| compound | symmetry | case | theory | remark | result |
|---|---|---|---|---|---|
| ZrFeIrAl | F-43m | at 300 K | DFT (r2SCAN) | - | frequency ω at which the normalized cumulative κ_L of 100 nm grains reaches 50% 99 1/cm; frequency ω at which the normalized cumulative κ_L of 100 nm grains reaches 90% 250 1/cm |
| Sr2VO4 | P2_1/c | - | r2SCAN+U and HSE06 | - | wavenumber ν̃ of the most intense IR line 645 1/cm; intensity of the strongest IR band 1098 km/mol; sum of infrared (IR) band intensities 5432 km/mol; maximum polar-mode LO frequency ω_LO 836 1/cm |
| Ba2ZnSb2 | Cmc2_1 | T = 300 K | r2SCAN+rVV10 | - | 100 × F_cubic/F_harmonic at classical thermal displacements 20; percentage contribution of four-phonon processes to the scattering of heat-carrying phonons 9; coherence contribution to lattice thermal conductivity in percent 17 |
| Ba3(PSe4)(PO4) | P-1 | - | DFT (r2SCAN) | without LO-TO splitting | ω_max(Γ) 1061 1/cm |
| CrV(PO4)2F2 | P-1 | T = 300 K | r2SCAN+U | - | 100 × F_cubic/F_harmonic at classical thermal displacements 15; percentage contribution of four-phonon processes to the scattering of heat-carrying phonons 7; coherence contribution to lattice thermal conductivity in percent 4 |
| ordered Cd0.5Zn0.5Te | Cm | - | r2SCAN and r2SCAN+rVV10 | - | maximum polar-mode LO frequency ω_LO 196 1/cm |
| SrBe2N2 | I4/mcm | - | DFT (r2SCAN) | - | static dielectric constant κ 12 |
| NaTlNiF6 | P-31c | at 300 K | r2SCAN+U | - | frequency ω at which the normalized cumulative κ_L of 100 nm grains reaches 50% 56 1/cm; frequency ω at which the normalized cumulative κ_L of 100 nm grains reaches 90% 172 1/cm |